Simulation summary

Within r²SCAN-D4//ωB97X-D3(BJ), the gas-phase abstraction MoO2(acac)2 + CH3 → MoO2(CH3C(O)CHC(CH2)O)(acac) + CH4 (acac: acetylacetonate) (remark: the same calculation in ωB97M-V missed its lab check on activation energies) is found to have an enthalpy of the doublet transition state relative to the separated reactants at 298 K of 15.9 kJ/mol.
Within HISS, interstitial O near the interface of amorphous SiO2 on amorphous InGaZnO4 (4.7 Å into the amorphous InGaZnO4 from interface 1, bonded to 1 Ga + 1 In + 1 O at charge +2, bonded to 2 Ga + 2 In at charge -2, Fermi level at the VBM of amorphous InGaZnO4, against O2 molecules) (remark: one site in one model; its depth differs with its charge; not checked against measurements) is found to have a defect formation energy in charge state +2 of -1.75 eV and a defect formation energy in charge state +1 of -0.22 eV.
Within HSE06 ΔSCF on r²SCAN geometries, an O atom (neighbours Ga at 1.94 Å (which has 4 O), Zn at 2.01 Å (4 O), Zn at 2.04 Å (4 O), Ga at 2.14 Å (4 O); 2.61 Å from the defect) at an O vacancy (charge 0; the missing O was bonded to 3 Ga; nearest metals Ga at 1.6 Å, Ga at 1.7 Å, Ga at 2.4 Å, Zn at 3.0 Å and Zn at 3.4 Å) in amorphous Ga-Zn-O with Ga:Zn = 1:1 (remark: not checked against measurements; a learned potential made the glass) is found to have an E_B(O 1s) − ⟨E_B(O 1s, defect-free film)⟩ of 0.45 eV.
Reacted SiMe3Cl (split into C3H9Si (on O) and Cl (on W)) on W(110), with half a layer of O in threefold hollows (2×1) (coverage 0.88 per nm²) was studied in r²SCAN on r²SCAN+rVV10 geometries (remark: other products may be lower), where its work function Φ of the adsorbate/substrate system equals 4.32 eV.
Within RPBE//r²SCAN+rVV10, the reaction 1/2 Br2(g) → Br(surface) on Br/Pd(111) with 1.3 Br atoms nm⁻² adsorbed on the originally clean surface (0.79 nm² cell) (remark: r2SCAN+rVV10 missed its lab check; its electronic state is in doubt; r2SCAN+rVV10's magnetism here may be an artefact) is found to have a mean energy change of the reaction on going from zero to this coverage of -1.30 eV.
Within ωB97M-V/SMD//B3LYP-D4, the third transition state in the aqueous cleavage of the Si-Si bond of SiH3-SiH3 (a cluster model of silicon) by NH2O⁻ (3 further explicit waters, etchant at 1 mol/L, associative path; at this point: H transfer) is found to have an IAO atomic charge at the Si centre of 0.98 e and an IAO partial charge of the leaving silicon atom of -0.06 e.
NH3* dissociation into NH2* + H* on the Ru(10-15) surface at an acac coverage of 1.8 nm⁻² (1.69 nm² cell, acac: acetylacetonate) was studied in harmonic transition-state theory on optB88-vdW//rev-vdW-DF2 (remark: the same calculation in rev-vdW-DF2 missed its lab check on clean surfaces' barriers; any barrier to entering the layer is left out), where its log10 of the reactive sticking coefficient at 300 °C, neglecting site blocking by the layer equals 0.0.
Within DFT-HSE06, a Si dangling bond (backed by three Si, a centre of the Pb family) with added H near the interface of HfO2/SiO2 bilayer on Si(110) (0.9 Å into the Si from interface 1, the upper (110) face of Si against SiO2) (remark: one site in one model; a lower structure may be missing; this method missed its lab check) is found to have a defect passivation energy with chemical potentials set by H2 molecules (Fermi energy at Si midgap, negative if exothermic) of -0.73 eV.
Within LAK on r²SCAN geometries, an In atom (bonded to 6 O; 3.75 Å from the defect) at interstitial H (charge +1; as a hydroxyl; nearest metals In at 2.6 Å, In at 2.7 Å, In at 2.8 Å, In at 2.9 Å and Ga at 3.1 Å) in amorphous In-Ga-Zn oxide (In:Ga:Zn = 4:2:3) (remark: such values missed their lab check, which had only other elements; a learned potential made the glass) is found to have a ¹¹⁵In quadrupolar coupling constant C_Q of 218 MHz.
Within DFT-HSE06, interstitial F near the interface of SiO2 on Si(001) (model 2) (1.3 Å into the Si from interface 1, bonded to 2 Si at charge +1, bonded to 1 Si at charge -1, Fermi level at the VBM of Si, against F2 molecules) (remark: one site in one model; not checked against measurements) is found to have a defect formation energy in charge state +1 of -3.90 eV.
a bilayer of HfSSe (Se-Hf-S from the bottom) on HfSSe (S-Hf-Se from the bottom) in AbC CbA stacking (sites lettered from the bottom, anions in capitals) was studied in HSE06-D3(BJ) on r²SCAN+rVV10 geometries (remark: not checked against measurements; sensitive to the layer spacing, which this method didn't relax), where its stacking energy ΔE_stack relative to the AbC AcB registry equals 113.11 meV per unit cell.
Within LAK on r²SCAN geometries, an O atom (bonded to 2 In and 2 Zn; 3.16 Å from the defect) at interstitial H (charge -1; as a hydroxyl; nearest metals In at 2.3 Å, In at 2.5 Å, Zn at 2.5 Å, Zn at 2.6 Å and Zn at 2.7 Å) in a-InGaZnO (In:Ga:Zn = 2:1:3) (remark: such values missed their lab check; a learned potential made the glass; metals trap two of the electrons, and in HSE06 such forms are almost never as stable as charge +1) is found to have a C_Q(¹⁷O) of -2.40 MHz.